Simulation summary

Within r2SCAN on HSE06 geometries, a silicon-on-carbon antisite defect complexed with a fluorine-for-carbon substitution in 4H-SiC (4H polytype, charge 0, spin 1/2, on the quasi-cubic site of C and the quasi-cubic site of C, about C1 symmetry, nucleus: Si with 2 C at 1.88 to 1.91 Å and 2 Si at 2.21 to 2.45 Å, 3.21 Å from the atom with the most spin) is found to have an integrated spin magnetization in the atom's Voronoi volume of 0.062 electrons.
Within r2SCAN, wurtzite GaN co-doped with Sr (12.5% of cation sites) and Ge (12.5% of cation sites) (stress-free, single Ga36Sr6Ge6N48 special quasirandom structure, collective polarization reversal through the hexagonal-BN-like intermediate) (remark: the same calculation in r2SCAN+rVV10 missed its lab check; real films switch at far lower fields) is found to have a homogeneous-switching coercive field from the path's steepest slope, forward of 52.5 MV/cm and an intrinsic coercive field from the maximum slope of the switching path, backward of 54.8 MV/cm.
AlH(CH3)2 adsorbed on Al/Co-terminated CoAl(110) precovered with 6.6 CO per nm² (0.91 nm² cell) was studied in rev-vdW-DF2 (remark: this method missed its lab check on clean surfaces), where its adsorbate binding energy (negative = attractive) equals -1.97 eV.
Within HSE06, near-interface Zn_Al in an a-Al2O3/a-InGaZnO4 stack (within a-Al2O3, 1.3 Å beyond interface 2, first shell of 4 O) (remark: one site in one model) is found to have a net spin polarization N↑ − N↓ in charge state -1 of 0.00 μB, a minimum bond length at the Zn atom (Zn–O bond), charge state -1 of 1.876 Å and an IAO-based partial atomic charge on Zn at total charge -1 of 1.54 e.
The recoil ejection of SiHCl2 from the surface of Si(111), with one H on each top Si atom, then modified (added HCl: 5.2 per nm²) (kick along the outward normal to the group SiHCl2 as a whole, which has 1 Si-Si bond to the surface and whose Si lies 2.82 Å below the highest atom, 1.15 nm² cell at 0 K, one trajectory after a recoil of 4.954 eV) was studied in r2SCAN molecular dynamics, where its greatest atomic displacement in the substrate at the instant the recoiling SiHCl2 escapes equals 3.60 Å.
Within r2SCAN, a gallium-for-silicon substitution in RhSi in Pnma (remark: not checked against measurements) is found to have a heat of solution of gallium (references: bulk Ga and bulk Si) of 0.62 eV.
A nitrogen-for-oxygen substitution complexed with a fluorine-for-oxygen substitution in A-type La2O3 (charge -1, spin 1/2, on the O site with 6 La at a mean 2.73 Å and the O site with 4 La at a mean 2.39 Å, about Cs symmetry, nucleus: La with 7 O at 2.36 to 2.90 Å, with the most spin, mean of 2 alike) was studied in PBEsol on HSE06 geometries (remark: hardly checked against measurements for such a metal; this charge is never the stable one; the defect's images may have set the spin's place; the orbital term is left out, and may be large; the isotropic part lacks core polarization), where its A_iso(¹³⁹La) equals 10.4 MHz and its ¹³⁹La dipolar hyperfine term A_dip (A∥ = A_iso + 2A_dip) equals 5.90 MHz.
An ordered alloy with Zn substituting for 1 of 16 Ge atoms in Ge in Fd-3m (neutral Ge15Zn supercell, space group F-43m, (111)[11-2] shear, all other stress components relaxed) was studied in r2SCAN, where its strain perpendicular to the slip plane at a shear strain of 1.4% equals 0.0 %, its strain perpendicular to the slip plane at a shear strain of 3.5% equals 0.0 %, its strain perpendicular to the slip plane at a shear strain of 7% equals 0.0 %, its strain perpendicular to the slip plane at a shear strain of 10.5% equals -0.1 %, its strain perpendicular to the slip plane at a shear strain of 14% equals -0.2 % and its strain perpendicular to the slip plane at a shear strain of 17.5% equals -0.3 %.
Within RPBE//rev-vdW-DF2, the reaction Co(CH2CHCH2)(CO)3* → Co(CO)3* + CH2CHCH2* on Co/Si-terminated CoSi(100) precovered with 6.4 Cl per nm² (1.56 nm² cell) (remark: the surface itself rearranges; the layer rearranges into a higher form than its reference, and a lower one may exist; only an estimate, as no saddle converged) is found to have an E_TS relative to the gas-phase reactant of 3.96 eV and a transition-state energy relative to that on the clean surface, both referenced to the gas phase of 3.04 eV.
Within r2SCAN+rVV10, an O atom (in C4O4W; bonded to C, and to 3 Ta of the surface; one of 3 alike) of the adsorbed product of the step W(CO)5* → W(CO)4* + CO* (earlier: W(CO)6 dissociates at its bond to CO) on bare Ta(110) slab (adsorbed at an areal density of 0.81/nm²) (remark: the product may have lower forms) is found to have an internuclear distance of the oxygen-carbon bond of 1.40 Å, a shortest O–Ta bond length to the surface of 2.24 Å, a longest O–Ta(surf) bond length of 2.31 Å and a vertical distance above the highest heavy atom of the adsorbate-free surface of 1.5 Å.
Within PBEsol on r2SCAN+rVV10 geometries, a perovskite cell of 8 BaTiO3 units with co-substitution of 3 Ba by Nd and 3 Ti by Al (single SQS, zero stress, space group P1, pseudocubic axes with a ≤ b ≤ c) (remark: not checked against measurements) is found to have an average barium Born charge along a of 2.90 e, an avg. Ba Born effective charge (BEC, bb component) of 2.85 e, a Born effective charge along c averaged over all Ba ions of 2.86 e, an average neodymium Born charge along a of 4.04 e, an avg. Nd Born effective charge (BEC, bb component) of 4.29 e and a Born effective charge along c averaged over all Nd ions of 4.31 e.
Within HSE06 on r2SCAN geometries, an interstitial Fe atom in organosilicate glass (SiCOH) with CH3:Si = 1:1 (defect charge 0, energetically preferred site of each cell, arithmetic mean over cells) (remark: not checked against measurements; the glass is a bond-switching model) is found to have a solution energy referenced to the isolated Fe atom of -0.81 eV.
[TaO(C9H6NO)(OH)3]⁻ in aqueous solution (octahedral, singlet, ligand bound by 1 phenolic O and 1 ring N; ligand, in any protonation state: 8-hydroxyquinolinate) was studied in B3LYP-D4/C-PCM with 12 explicit outer waters, where its mean bond length from Ta to the ligand's phenolic O equals 2.101 Å, its mean tantalum–ring nitrogen bond length equals 2.409 Å, its average Ta–O distance to the oxo ligands equals 1.836 Å, its average Ta–O(hydroxide) bond length equals 1.981 Å, its count of donated hydrogen bonds to outer-sphere water equals 3 and its hydrogen-bond number N_HB (donor: outer waters, acceptor: solute) equals 6.
An O atom (bonded to 1 In and 3 Zn at 1.98 to 2.16 Å) in amorphous indium gallium zinc oxide with an atomic ratio of In:Ga:Zn = 1:1:4 (pristine, quenched model 6) was studied in r2SCAN with semicore states (remark: such values missed their lab check; a learned potential made the glass), where its C_Q(¹⁷O) equals -1.98 MHz.
Within HSE06 ΔSCF on r2SCAN+rVV10 geometries, a C atom (in C5H5F3O2; bonded to 3 F and C) of reacted trifluoroacetylacetone (enol) (turned into C6H8F3O2 (with CH3 from the slab, on Si)) on (101) face of alpha-cristobalite SiO2 with 2.4 O-bound trimethylsilyl groups and 2.4 OH groups per square nanometre (adsorbed at an areal density of 0.61/nm²) (remark: not checked against measurements; one of several forms of this termination; other products may be lower) is found to have a core-level C 1s binding-energy shift (relative to C bonded to 3 F and C in gaseous Htfac) of -1.57 eV.
A barium-for-tin substitution in ordered inverse spinel Zn2SnO4 in P4_122 was studied in DD-RSH-CAM, where its shortest Ba–O bond length, q = 0 equals 2.37 Å, its displacement of Ba from the lattice site in charge state 0 equals 0.40 Å, its shortest Ba–O bond length, q = -1 equals 2.37 Å, its displacement of Ba from the lattice site in charge state -1 equals 0.41 Å, its shortest Ba–O bond length, q = -2 equals 2.39 Å and its displacement of Ba from the lattice site in charge state -2 equals 0.36 Å.
Within r2SCAN+rVV10, an adatom of Ga on free-standing monolayer 2H-WSe2 (remark: not checked against measurements) is found to have a binding energy of the free neutral atom to the sheet (positive if bound) of 0.94 eV.
layered hexagonal Zn0.67Mg0.33O with its layers held flat and Se on 4.17% of the anion sites (zero stress, one Zn32Mg16O46Se2 special quasirandom structure (SQS)) was studied in LDA (remark: not checked against measurements), where its energy relative to the wurtzite-type (B4) structure equals 82.8 meV per formula unit.
Within binary-encounter-Bethe (BEB) theory on G0W0 levels//ωB97X-D3(BJ), gaseous BMe2(OEt) (name: ethoxydimethylborane) (remark: not checked against measurements) is found to have a total electron-impact ionization cross section at 12 eV of 0.176 Å², a total electron-impact ionization cross section at 15 eV of 1.43 Å², a total electron-impact ionization cross section at 20 eV of 4.99 Å², a total electron-impact ionization cross section at 30 eV of 10.3 Å², a total electron-impact ionization cross section at 50 eV of 14.7 Å² and a total electron-impact ionization cross section at 70 eV of 15.8 Å².
Within r2SCAN, an O atom (bonded to 1 In, 1 Ga and 1 Zn; 3.28 Å from the defect) at an O vacancy holding one H (charge +1; as H on metal; the missing O was bonded to 2 In and 2 Ga; nearest metals Ga at 1.9 Å, In at 2.3 Å, Ga at 2.5 Å, In at 2.8 Å and Ga at 3.6 Å) in amorphous In-Ga-Zn oxide (In:Ga:Zn = 2:3:1) (remark: such values missed their lab check; a learned potential made the glass) is found to have a C_Q(¹⁷O) of 3.61 MHz and a quadrupolar asymmetry of 0.60.
A Cl atom (in BCl2; bonded to B) of the adsorbed product of the step BCl3 → BCl2* + Cl* on bare Pt(111) slab (adsorbed at an areal density of 0.94/nm²) was studied in r2SCAN+rVV10 (remark: the program warned about the relaxation's electronic state; the product may have lower forms), where its internuclear distance of the chlorine-boron bond equals 1.78 Å and its vertical distance above the highest heavy atom of the adsorbate-free surface equals 3.0 Å.
Within PBEsol on HSE06 geometries, a sodium-for-aluminum substitution in wurtzite AlN (charge +2, spin 1, about C3v symmetry, nucleus: Na with 4 N at 2.21 to 2.28 Å, part of the defect, 2.21 Å from the atom with the most spin) (remark: the ground state is unsure; may be spin-contaminated; the isotropic part lacks core polarization) is found to have a ²³Na isotropic hyperfine coupling constant of 22.4 MHz and a ²³Na dipolar hyperfine coupling T (A∥ = a_iso + 2T) of -8.69 MHz.
A missing magnesium atom complexed with a sodium-for-magnesium substitution in rock-salt MgO (charge 0, spin 3/2, about Cs symmetry, nucleus: O with 6 Mg at 2.09 to 2.16 Å, 2.77 Å from the atom with the most spin) was studied in DD-PBE0 on HSE06 geometries, where its ¹⁷O Fermi contact term equals -3.71 MHz, its anisotropic part b of the ¹⁷O hyperfine interaction (A∥ = a_iso + 2b) equals -3.64 MHz, its C_Q(¹⁷O) equals -1.20 MHz and its integrated spin magnetization in the atom's Voronoi volume equals 0.061 electrons.
Si on O's site in rutile SnO2 in P42/mnm (with the pure elements as reservoirs) was studied in rev-vdW-DF2 with HSE06 band edges (remark: an unsure finite-size correction; not checked against measurements), where its formation energy ΔE_f with the Fermi level at the center of the bandgap equals -0.29 eV.
Within HISS, a substitutional iridium dopant in cubic diamond (C) (total magnetic moment 0 μB for q = +1 and 1 μB for q = 0) (remark: such values missed their lab check) is found to have an E_rel (q = +1, from the q = 0 geometry) of 0.35 eV, a Huang–Rhys S of the final charge state +1 after a vertical transition at the geometry of charge state 0 of 11, an effective phonon energy ħΩ in charge state +1, along the +1/0 configuration coordinate of 31 meV, an E_rel (q = 0, from the q = +1 geometry) of 0.31 eV, a Huang–Rhys S of the final charge state 0 after a vertical transition at the geometry of charge state +1 of 11 and an effective phonon energy ħΩ in charge state 0, along the +1/0 configuration coordinate of 29 meV.
A Ga atom (with a share of the trapped electrons; neighbours O at 1.85, 1.94, 2.00 and 2.08 Å; nearest metal In at 2.89 Å; 1.77 Å from the defect) at an O vacancy (charge 0; the missing O was bonded to 2 In, 1 Ga and 1 Zn; nearest metals In at 1.7 Å, Ga at 1.8 Å, Zn at 2.2 Å, In at 2.4 Å and In at 3.4 Å) in amorphous indium gallium zinc oxide with an atomic ratio of In:Ga:Zn = 3:2:1 was studied in r2SCAN (remark: not checked against measurements; a learned potential made the glass; with the core hole its sign may differ), where its Ga 1s XPS binding energy shift (initial-state approximation) referenced to the mean of all Ga sites in the defect-free film equals 0.39 eV and its initial-state Ga 1s core-level binding energy shift relative to the same atom in the defect-free structure equals 0.28 eV.
a near-interfacial O vacancy in the Al2O3/In0.5Ga0.5As(001) heterostructure (As-terminated substrate) (5.2 Å into the amorphous Al2O3 from interface 1, the upper As-terminated (001) face of In0.5Ga0.5As against Al2O3, total charge 0, reaction: the O vacancy + H2 → 2 H on its cations) was studied in r2SCAN (remark: one path at one site in one model; not checked against measurements), where its initial-state energy, E_IS, with the lone neutral site and H2 in the gas phase as the energy zero equals 0.53 eV, its TS energy referenced to the separated reactants, neutral site and gas-phase H2 equals 0.94 eV and its final-state energy on the reaction path, measured from the unreacted neutral site and isolated H2 equals -0.92 eV.
An antimony-for-aluminum substitution in IrAl in Pm-3m was studied in PBEsol on r2SCAN geometries (remark: not checked against measurements; may not be converged with the cell's size), where its heat of solution of antimony (references: bulk Sb and bulk Al) equals 4.44 eV.
Within r2SCAN on HSE06 geometries, F on O's site next to Si on Hf's site in HfSiO4 in I41/amd (charge +2, spin 1/2, about C1 symmetry, nucleus: O with 1 Si at 1.64 Å and 2 Hf at 2.15 to 2.23 Å, 2.55 Å from the atom with the most spin) is found to have an integrated spin magnetization in the atom's Voronoi volume of 0.110 electrons.
Within RPBE on r2SCAN geometries, an yttrium-for-molybdenum substitution in MoC in P-6m2 (remark: not checked against measurements) is found to have a heat of solution of yttrium (references: bulk Y and bulk Mo) of 3.38 eV.
N on O's site next to N on O's site in Si2N2O in Cmc21 (charge -1, spin 1/2, about Cs symmetry, nucleus: N with 2 Si at 1.70 Å, part of the defect and with the most spin) was studied in PBEsol on HSE06 geometries (remark: this charge is never the stable one), where its isotropic hyperfine parameter A_iso of ¹⁴N equals 16.6 MHz, its dipolar hyperfine coupling T of ¹⁴N (A∥ = A_iso + 2T) equals 29.0 MHz, its e²Qq/h (¹⁴N) equals 3.86 MHz and its integrated spin magnetization in the atom's Voronoi volume equals 0.635 electrons.
An ordered monolayer of the carboxylic acid C7HF5O2 (R-COOH → RCOO* + ½ H2, R = pentafluorophenyl) on adsorbate-free Co(0001) surface (areal density 3.17 nm⁻², 2-molecule supercell) was studied in optB88-vdW on rev-vdW-DF2 geometries (remark: not checked against measurements; uncertain by about 0.2 μB), where its change in the ferromagnetic slab's spin magnetic moment on monolayer formation equals -0.1 μB per molecule.